[rev-vdW-DF2] alpha-cristobalite SiO₂ (101) surface carrying 4.9 × 10¹⁴ single silanols/cm², band of the O-H stretch of hydrogen-bonded OH bonded to Si (the 2nd highest in wavenumber of 4 such; one mode per cell) at the reacting site before the step Si-O-H* + HfCl4 → Si-O-HfCl3* + HCl (earlier: SiCl4 binds at O-H and loses Cl as HCl, then H2O replaces the grafted group's Cl with OH, releasing HCl (three times)), cell area 1.6 nm²: mean length of the bonds involved in the stretch = 0.987 angstrom